Computed values

compound, case, method, remark, "Ni 2p3/2 BE (vs. EF, one-point calibration to experiment) [eV]", ΔBE(Ni 2p3/2) vs. the substrate peak [eV]
bare NiAl(110), "surface Ni atom (bonded to 6 Al and 4 Ni, and to W of the adsorbate; 0.2 Å below the adsorbate-free surface's top heavy atom) beside reacted WCl6 (split into Cl4W (on Al and Ni) and 2 × Cl (on Al and Ni)), coverage 1.08 per nm²", PBEsol ΔSCF on r2SCAN+rVV10 geometries, "its lab check passed, but had no case like this; other products may be lower", 853.49, 0.62